DFT results

At the r2SCAN level, an unsupported nanowire of diameter 1.07 nm with its axis along [110], made of cubic ZrN in Fm-3m (24 atoms per repeat, as Zr12N12) (remark: magnetic here, unlike the bulk, perhaps spuriously) shows a mean change in bond length after relaxation, relative to the as-cut structure of -2.0 % and a maximum internuclear distance across the wire of 9.7 Å.